* rutile TiO₂ (space group P4₂/mnm), copper on the titanium site: HSE06 hybrid DFT distance from the Cu atom to its nearest neighbour, O (charge -1) 1.99 Å, displacement of the Cu atom from the lattice site (charge -1) 0.00 Å, distance from the Cu atom to its nearest neighbour, O (charge -2) 2.01 Å, displacement of the Cu atom from the lattice site (charge -2) 0.00 Å, distance from the Cu atom to its nearest neighbour, O (charge -3) 2.08 Å, displacement of the Cu atom from the lattice site (charge -3) 0.00 Å